{"formula": "Hf2ZrSSe5", "sg": "P3m1, trigonal", "case": "same cell size and shape as Hf2TiSSe5", "xc": "HISS", "calculated E_gap [eV]": 1.0}
{"formula": "zirconium(IV) selenide", "sg": "R-3m, rhombohedral", "case": "at 3 GPa", "measured": "ZrSe2 (1T, P-3m1) at ambient pressure: band gap = 1.1 eV", "xc": "HSE06+D3(BJ)", "calculated E_gap [eV]": 0.5}